Simulation summary

The (101) face of LiCaUF8 (space group I-4, #82) (F-terminated, with F and CaF beneath, from the bulk band edges) was studied in r2SCAN+U, where its ionization energy equals 7.17 eV.
Within HSE06, the (11-1) surface of Li4Sr3Si2N6 (space group C2/m) (ending in Li over LiSrN, from the bulk band edges) is found to have an electron affinity of -0.29 eV.